LaRh2GaGe [I4mm, #107], neutral La vacancy, 25-atom supercell, elemental reference states
functional: GGA-PBEsol
ΔE_f: 4.21 eV

ordered Cd0.875Hg0.125S0.75Te0.25 [P3m1, #156], substitutional Cl impurity at the S site (site 1 of 6), 1-in-18 replacement
functional: r2SCAN+SOC
remark: doubtful: it includes the strain energy of another functional's geometry
substitution energy: 0.52 eV

KGeF3, (100) surface slab, thickness t ≈ 14 Å (ordered-cell indices)
functional: HISS
IP: 6.20 eV

CaCuO2 [Cmmm], (110) surface, 13.5 Å film
functional: HISS
remark: doubtful: it includes the strain energy of another functional's geometry
E_surf: 1.38 J m-2

PdNi3 [R-3m, #166]
functional: HSE06 hybrid DFT
density of states N(E) averaged over approximately E_F ± 0.2 eV: 0.342 states/eV per atom
near-E_F spin polarization: -28.79 %

ThCr2Si2-type BaRu2As2, (101)-oriented surface, film thickness 3.9 Å
functional: r2SCAN meta-GGA
E_surf: 1.30 J m-2

Hf2Zr2Ti3N7 [R3m, #160]
functional: GGA-PBEsol
density of states N(E) averaged over approximately E_F ± 0.4 eV: 0.358 states/eV per atom

1T-titanium disulfide, substitutional Co impurity at the Ti site, 1-in-9 replacement
functional: HSE06 hybrid DFT
calculated widest DOS gap near the Fermi level E_F: 0.613 eV
calculated highest occupied to lowest unoccupied eigenvalue gap: 0.000 eV
experimental value: undoped TiS2 (CdI2 type, P-3m1): band gap = 0.3 eV (single crystal)

Ba2PbBr3I3 [P-62m, #189]
functional: GGA-PBEsol
ΔE_f: -1.79 eV per atom

Cs2ZnSnTe4 [I-42m, #121], (100)-oriented surface, film thickness 4.5 Å
functional: HSE12s+SOC
CBM depth below vacuum: 3.29 eV

ordered In0.5Al0.5I2 [P21/m, #11], neutral I vacancy (site 1 of 6), 24-site supercell
functional: DFT-LDA
net magnetic moment of the simulation cell (spin only): 1.004 μB
maximum spin magnetic moment on a single atom: 0.127 μB

ZrCoGe [P4/nmm], (100) surface, 9.5 Å film
functional: GGA-PBEsol
E_surf: 2.25 J m-2

ordered Cs0.5Rb0.25K0.25CdP [C2/m, #12]
functional: AM05
remark: doubtful: it includes the strain energy of another functional's geometry
ΔE_mix vs. P-3m1 CsKCd2P2 and P-3m1 CsRbCd2P2: 1.862 meV per atom

Mg3Zr4 [I4/mmm, #139], (101)-oriented surface, film thickness 9.1 Å
functional: EAM (force field)
E_surf: 1.29 J m-2

Fe7InCN [F-43m, #216]
functional: r2SCAN meta-GGA
net spin moment: 1.82 μ_B/atom

Li2HgSnTe4 [I-42m], Au substituting for Hg, 1 in 4
functional: r2SCAN meta-GGA
calculated widest DOS gap near the Fermi level E_F: 0.694 eV
calculated highest occupied to lowest unoccupied eigenvalue gap: 0.000 eV